First-principles data

crystal  system  method  remark  result
the reaction cyclo[C(CH2CH3)CH2CH2CH2CHCH]* → cyclo[C(CH2CH3)CH2CH2CHCHCH]* + H* on Mo(321)  -  harmonic transition-state theory on rev-vdW-DF2  this method missed its lab check on barriers  lg(k_fwd/s⁻¹) at 200 °C 8.0; lg(k_fwd/s⁻¹) at 300 °C 8.9; lg(k_fwd/s⁻¹) at 400 °C 9.5; 300 °C reverse rate constant per site at unit coverages, log10(k/s⁻¹) 3.7
*CCHCHCHCHC → *CCHCHCCHC + *H over Ru(10-11)  -  harmonic transition-state theory on rev-vdW-DF2  this method missed its lab check on barriers  lg(k_fwd/s⁻¹) at 200 °C 11.5; lg(k_fwd/s⁻¹) at 300 °C 11.8; lg(k_fwd/s⁻¹) at 400 °C 12.0; 300 °C reverse rate constant per site at unit coverages, log10(k/s⁻¹) 6.8
elementary step hfac* + CH3OH* → H(hfac)* + CH3O* over Ir(111)  Hhfac: hexafluoroacetylacetone (enol), hfac: hexafluoroacetylacetonate  harmonic transition-state theory on rev-vdW-DF2  this method missed its lab check on barriers; a lower minimum lies just before the saddle  log10 k_fwd (s⁻¹ per site, unit coverages) at 200 °C 11.0; log10 k_fwd (s⁻¹ per site, unit coverages) at 300 °C 11.3; log10 k_fwd (s⁻¹ per site, unit coverages) at 400 °C 11.5
the reaction N2H4* → 2 NH2* on Rh(111) precovered with 7.9 NH per nm²  1.01 nm² cell  harmonic transition-state theory on r2SCAN+rVV10//rev-vdW-DF2  the same calculation in rev-vdW-DF2 missed its lab check on clean surfaces' barriers; the layer rearranges into a higher form than its reference, and a lower one may exist; the barrier may be too high, as the path starts above the reactants' lowest state; the slab's lower magnetic state isn't used  lg(k_fwd/s⁻¹) at 200 °C 4.4; lg(k_fwd/s⁻¹) at 300 °C 5.8; lg(k_fwd/s⁻¹) at 400 °C 6.8; 300 °C reverse rate constant per site at unit coverages, log10(k/s⁻¹) 1.9